Simulation summary

Compound  System  Method  Remark  Result
free-standing rutile (P42/mnm) SnO2(101) slab with 6 cation layers  with 1 × (3 O replaced by 2 N) on each face per 27 Å² cell  one-shot HSE06 on r2SCAN+rVV10 orbitals and geometries  not checked against measurements  specific surface energy (mean of both faces, relative to the crystal and free NH3 and H2O at 0 K) 3.9 J m⁻²; energy relative to the bulk rutile (P42/mnm) phase and free NH3 and H2O at 0 K 1102.9 meV per cation; reaction energy ΔE of the bare slab with NH3, giving off H2O, per 3 O removed and 2 N incorporated (ΔE < 0 favourable) 3.834 eV; IE shift vs. bare film (from bulk Ev, avg. of both faces) -0.64 eV
CH3-terminated amorphous SiO2 (4.1 Si-CH3 nm⁻²)  C atom (in C4F5; bonded to 3 C) of reacted hexafluorobutadiene (split into C5H3F5 (with CH3 from the slab, with no bond to the surface) and F (on Si)), coverage 0.69 per nm²  r2SCAN ΔSCF on r2SCAN+rVV10 geometries  its lab check passed, but had no case like this; one small patch, and a learned potential made the glass; other products may be lower  binding energy Eb of the carbon 1s level with respect to the vacuum level of the surface without adsorbates (calibrated to one measured line) 291.45 eV